| Crystal | Symmetry | System | Theory | Result |
|---|---|---|---|---|
| orthorhombic Ag$_{2}$S$_{2}$SnTe | Imm2 | - | r2SCAN meta-GGA | unit-cell edge length a 4.312 Å; lattice constant b 12.43 Å; lattice constant c 6.105 Å; density ρ 5.340 g/cc; mean distance to the closest neighbouring atom 2.514 Å |
| orthorhombic CuMgNi | Imma | - | DFT (PBEsol) | bulk modulus B$_{0}$ 122 GPa |
| rhombohedral Ba$_{3}$Bi$_{2}$Ca$_{3}$H$_{3}$Sb | R32 | at 4 GPa | HSE06 hybrid DFT | softest optical mode frequency at q = 0 (negative if unstable) 44.99 1/cm |
| tetragonal GeVZn | P4/nmm | - | SevenNet-l3i5 (machine-learned potential) | bulk modulus B$_{0}$ 117 GPa |